Compound	Space group	System	Method	Remark	Result
Li-Ag-Bi compound LiAg2Bi	Fm-3m	-	DFT-PBEsol	-	average Fermi velocity 7.776 10⁵ m/s
Sn2PbSi	Pmm2	+1.5% biaxial strain in the (001) plane, other dimensions held	LDA (VWN)	-	average Fermi velocity 5.497 10⁵ m/s
ZrRuN2 (zirconium ruthenium nitride)	P-6m2	in the ZrTiN2 lattice	DFT-PBE	doubtful	average Fermi velocity 2.496 10⁵ m/s
Ca-Pb compound Ca3Pb	Pm-3m	+1.6% [001] uniaxial strain, lateral dimensions fixed	DFT-PBE	-	average Fermi velocity 2.386 10⁵ m/s; strain energy per atom 1.283 meV atom⁻¹; uniaxial stress (tension positive) 0.760 GPa
CoOPdS	R3m	-2% equibiaxial strain in (11-20)	DFT-PBEsol	-	average Fermi velocity 3.066 10⁵ m/s; strain energy per atom 11.78 meV atom⁻¹; ⟨σ∥⟩ (tension positive) -7.675 GPa
Cs-K compound CsK3	Fm-3m	-	PW91	doubtful	average Fermi velocity 5.240 10⁵ m/s
trigonal BaSi2	P-3m1	+3% shear strain between [11-20] and [0001]	PBE+D3	doubtful	average Fermi velocity 5.798 10⁵ m/s
EuHfP2 (europium hafnium phosphide)	R-3m	under 1.5 GPa pressure	DFT (r2SCAN)	-	average Fermi velocity 2.296 10⁵ m/s; maximum atom-resolved spin moment 6.563 Bohr magnetons